Simulation summary

When tetragonal MgPd₂In₃ [P-4m2, #115] (spin-orbit: if heavy) is calculated with isotropic Eliashberg theory in r2SCAN, the superconducting temperature by isotropic Eliashberg theory is 0.0 K.
When CuHgSe2 [I-42d] is calculated with r2SCAN meta-GGA, the density is 7.22 g/cm³, the energy above competing phases is 34 meV/atom, the cohesive energy is 2.55 eV/atom and the states at Fermi level is 0.69 per eV per atom.
We ran r2SCAN meta-GGA on hexagonal Tb₂PbN(10-12) surface [P6₃/mmc, #194] and found that its surface energy is 1.2 J/m².
We ran r2SCAN meta-GGA on tetragonal NiIr₃Si₂(113) surface [P-4m2, #115] (non-spin-polarized) and found that its surface energy is 2.2 J/m².
We ran r2SCAN+D4 on AsSeS [C2/m] and found that its volume is 23 Å³ per atom.
When rhombohedral Sc₇BCl₁₂ [R3, #146] is calculated with r2SCAN meta-GGA, the formation energy is -2.1 eV per atom.
When Ca6SnO8 [Fm-3m] is calculated with r2SCAN with independent particles and HSE06's gap, where absorption reaches 1 per μm (remark: by direct transitions alone, 0.04 eV above the indirect gap), the photon energy at which absorption reaches 1 per μm is 4.96 eV.
When tetragonal ordered Hf₀.₂Zr₀.₈N [I4/m, #87] is calculated with DFT (PBEsol), the shear modulus is 161 GPa and the Young's modulus is 404 GPa.
We ran HSE06 hybrid DFT on monoclinic InNbO₄ [P2/c, #13] and found that its lattice thermal conductivity in its best direction at 300 K by the Boltzmann equation in HSE06 is 11.72 W/(m K).
When Ba2HfO4 [I4/mmm] is calculated with r2SCAN0, the volume is 17 Å³ per atom.
We ran r2SCAN meta-GGA on tetragonal Ga₂MoO₆ [P4₂/mnm, #136] and found that its net magnetic moment is 0.0 μB per atom.
When monoclinic ordered K₀.₅Li₁.₅Te [C2/m, #12] is calculated with r2SCAN meta-GGA, the shear modulus is 9 GPa and the Young's modulus is 24 GPa.